Task: estimate the r²SCAN result for tetragonal AgCu<sub>2</sub>BiF<sub>8</sub> (silver copper bismuth fluoride) [I422, No. 97] (remark: doubtful).
Answer: theoretical gap between filled and empty levels 1.273 eV

Task: estimate the r²SCAN+rVV10 result for Se substituting for S (site 3 of 5) in MgPb2Sn2S5 [R3m] (1 in 15).
Answer: theoretical gap between filled and empty levels 0.051 eV

Task: estimate the r²SCAN result for Ga-site Ge (Ge<sub>Ga</sub>) (site 5 of 5) in monoclinic Ga<sub>5</sub>AlAsSb<sub>5</sub> [Pm, No. 6] (1-in-20 replacement).
Answer: theoretical gap between filled and empty levels 0.000 eV

Q: What does SCAN0 give for Bi-site Zr (Zr<sub>Bi</sub>) in monoclinic CaBi<sub>2</sub>O<sub>4</sub> (calcium bismuth oxide) [C2/m, No. 12] (1-in-8 replacement)?
A: The theoretical gap between filled and empty levels is 0.000 eV.